| compound | space group | experiment | method | arithmetic mean of the Voigt and Reuss shear moduli [GPa] | VRH Young's modulus [GPa] | elastic stiffness constant C11 [GPa] | elastic stiffness constant C12 [GPa] | elastic stiffness constant C44 [GPa] | Poisson's ratio from the Hill-averaged bulk and shear moduli |
|---|---|---|---|---|---|---|---|---|---|
| cubic carbon (C) | Fd3̄m | shear modulus 535 GPa (diamond), Young's modulus 1000 GPa (diamond, type IIa), C11 1076 GPa (diamond, single crystal, 293 K, ultrasonic), C12 125 GPa (cubic, single crystal), C44 577 GPa (diamond, 293 K), Poisson's ratio 0.07 (diamond, CVD) | PET-OMat-S (machine-learned potential) | 493.2 | 1066 | 1000 | 136.3 | 538.8 | 0.081 |